First-principles data

At the transition-state theory on r2SCAN-D4//PBE0-D3(BJ) level, the gas-phase reaction BH3 + NH3 → BH2(NH2) + H2 (remark: not checked against measurements; the barrier from the reactants' complex may be much higher) shows a log10 of the rate per molecule in s⁻¹ at a co-reactant partial pressure of 100 Pa and 200 °C of 2.0, a log10 of the rate per molecule in s⁻¹ at a co-reactant partial pressure of 100 Pa and 300 °C of 2.2 and a log10 of the rate per molecule in s⁻¹ at a co-reactant partial pressure of 100 Pa and 400 °C of 2.3.
According to transition-state theory on ωB97M(2)//PBE0-D3(BJ), the gas-phase reaction PEt3 + NH3 → PEt2(NH2) + C2H6 (remark: not checked against measurements; the barrier from the reactants' complex may be much higher) has a log10 of the rate per molecule in s⁻¹ at a co-reactant partial pressure of 100 Pa and 200 °C of -30.1, a log10 of the rate per molecule in s⁻¹ at a co-reactant partial pressure of 100 Pa and 300 °C of -24.4 and a log10 of the rate per molecule in s⁻¹ at a co-reactant partial pressure of 100 Pa and 400 °C of -20.3.
At the transition-state theory on r2SCAN-D4//PBE0-D3(BJ) level, the gas-phase reaction InMe3 + H2S → InMe2(SH) + CH4 (remark: not checked against measurements; the barrier from the reactants' complex may be much higher) shows a log10 of the rate per molecule in s⁻¹ at a co-reactant partial pressure of 100 Pa and 200 °C of 0.7, a log10 of the rate per molecule in s⁻¹ at a co-reactant partial pressure of 100 Pa and 300 °C of 1.0 and a log10 of the rate per molecule in s⁻¹ at a co-reactant partial pressure of 100 Pa and 400 °C of 1.3.
At the transition-state theory on ωB97M(2)//PBE0-D3(BJ) level, the gas-phase reaction La(dmap)3 + H2O → La(OH)(dmap)2 + Hdmap (dmap: 1-dimethylamino-2-propoxo) (remark: not checked against measurements; the saddle lies below the separated products; the reactants first form a complex; the barrier from the reactants' complex may be much higher) shows a log10 of the rate per molecule in s⁻¹ at a co-reactant partial pressure of 100 Pa and 200 °C of 4.2, a log10 of the rate per molecule in s⁻¹ at a co-reactant partial pressure of 100 Pa and 300 °C of 5.2 and a log10 of the rate per molecule in s⁻¹ at a co-reactant partial pressure of 100 Pa and 400 °C of 5.9.
At the transition-state theory on ωB97M-V level, the gas-phase reaction SrCp2 + NH3 → SrCp(NH2) + CpH (remark: not checked against measurements; the saddle lies below the separated products; the barrier from the reactants' complex may be much higher) shows a log10 of the rate per molecule in s⁻¹ at a co-reactant partial pressure of 100 Pa and 200 °C of -8.8, a log10 of the rate per molecule in s⁻¹ at a co-reactant partial pressure of 100 Pa and 300 °C of -6.0 and a log10 of the rate per molecule in s⁻¹ at a co-reactant partial pressure of 100 Pa and 400 °C of -4.6.
At the transition-state theory on PBE0-D3(BJ) level, the gas-phase reaction Rh(MeCp)(CO)2 + NH3 → Rh(NH2)(CO)2 + MeCpH (remark: not checked against measurements; the saddle lies below the separated products; the barrier from the reactants' complex may be much higher) shows a log10 of the rate per molecule in s⁻¹ at a co-reactant partial pressure of 100 Pa and 200 °C of -10.9, a log10 of the rate per molecule in s⁻¹ at a co-reactant partial pressure of 100 Pa and 300 °C of -8.3 and a log10 of the rate per molecule in s⁻¹ at a co-reactant partial pressure of 100 Pa and 400 °C of -6.7.
At the transition-state theory on CCSD(T)//PBE0-D3(BJ) level, the gas-phase reaction Zn(NEt2)2 + NH3 → Zn(NH2)(NEt2) + HNEt2 (remark: not checked against measurements; the saddle lies below the separated products; the barrier from the reactants' complex may be much higher) shows a log10 of the rate per molecule in s⁻¹ at a co-reactant partial pressure of 100 Pa and 200 °C of 1.4, a log10 of the rate per molecule in s⁻¹ at a co-reactant partial pressure of 100 Pa and 300 °C of 1.6 and a log10 of the rate per molecule in s⁻¹ at a co-reactant partial pressure of 100 Pa and 400 °C of 1.7.
At the transition-state theory on ωB97M-V//PBE0-D3(BJ) level, the gas-phase reaction SiMe3(NHSiMe3) + H2O → SiMe2(NHSiMe3)(OH) + CH4 (remark: not checked against measurements; the barrier from the reactants' complex may be much higher) shows a log10 of the rate per molecule in s⁻¹ at a co-reactant partial pressure of 100 Pa and 200 °C of -18.7, a log10 of the rate per molecule in s⁻¹ at a co-reactant partial pressure of 100 Pa and 300 °C of -15.2 and a log10 of the rate per molecule in s⁻¹ at a co-reactant partial pressure of 100 Pa and 400 °C of -12.7.
At the transition-state theory on r2SCAN-D4//PBE0-D3(BJ) level, the gas-phase reaction Ta(NEt2)5 + H2O → Ta(NEt2)4(OH) + HNEt2 (remark: not checked against measurements; the reactants first form a complex; the barrier from the reactants' complex may be much higher) shows a log10 of the rate per molecule in s⁻¹ at a co-reactant partial pressure of 100 Pa and 200 °C of 1.7, a log10 of the rate per molecule in s⁻¹ at a co-reactant partial pressure of 100 Pa and 300 °C of 1.6 and a log10 of the rate per molecule in s⁻¹ at a co-reactant partial pressure of 100 Pa and 400 °C of 1.6.
According to transition-state theory on ωB97M-V//PBE0-D3(BJ), the gas-phase reaction Ir(acac)3 + HF → IrF(acac)2 + Hacac (acac: acetylacetonato) (remark: not checked against measurements; the saddle lies below the separated products; the barrier from the reactants' complex may be much higher) has a log10 of the rate per molecule in s⁻¹ at a co-reactant partial pressure of 100 Pa and 200 °C of -8.5, a log10 of the rate per molecule in s⁻¹ at a co-reactant partial pressure of 100 Pa and 300 °C of -6.5 and a log10 of the rate per molecule in s⁻¹ at a co-reactant partial pressure of 100 Pa and 400 °C of -5.0.
According to transition-state theory on CCSD(T)//PBE0-D3(BJ), the gas-phase reaction HfCp(NMe2)3 + H2O → HfCp(NMe2)2(OH) + HNMe2 (remark: not checked against measurements; the reactants first form a complex; the barrier from the reactants' complex may be much higher) has a log10 of the rate per molecule in s⁻¹ at a co-reactant partial pressure of 100 Pa and 200 °C of 2.0, a log10 of the rate per molecule in s⁻¹ at a co-reactant partial pressure of 100 Pa and 300 °C of 1.9 and a log10 of the rate per molecule in s⁻¹ at a co-reactant partial pressure of 100 Pa and 400 °C of 1.9.
At the transition-state theory on PBE0-D3(BJ) level, the gas-phase reaction Li(iPr-amd) + H2O → Li(OH) + HiPr-amd (iPr-amd: N,N'-diisopropylacetamidinato) (remark: not checked against measurements; the saddle lies below the separated products; the reactants first form a complex; the barrier from the reactants' complex may be much higher) shows a log10 of the rate per molecule in s⁻¹ at a co-reactant partial pressure of 100 Pa and 200 °C of 3.2, a log10 of the rate per molecule in s⁻¹ at a co-reactant partial pressure of 100 Pa and 300 °C of 4.0 and a log10 of the rate per molecule in s⁻¹ at a co-reactant partial pressure of 100 Pa and 400 °C of 4.5.